Calculated properties

- PdPtP (Pnma): DFT (r2SCAN) nearest neighbours (Pt–P) 2.33 Å, nearest neighbours (Pd–P) 2.35 Å